First-principles data

[HSE] an O vacancy with added 2 H near the interface of amorphous HfO2 on amorphous SiO2, 1.5 Å into the amorphous SiO2 from interface 1 (remark: one site in one model; a metastable level; includes a wider rearrangement of the stack; this method missed its lab check): +1/0 CTL referenced to the VBM of amorphous HfO2 = 2.18 eV
[TASK] O interstitial near the amorphous HfO2/amorphous Al2O3 interface, 1.5 Å into the amorphous Al2O3 from interface 1, bonded to 2 O at charge +2, bonded to 2 Al + 1 Hf at charge -2 (remark: one site in one model; one charge is only metastable; the same calculation in HSE06 missed its lab check): +2/+1 CTL referenced to the VBM of amorphous HfO2 = -1.02 eV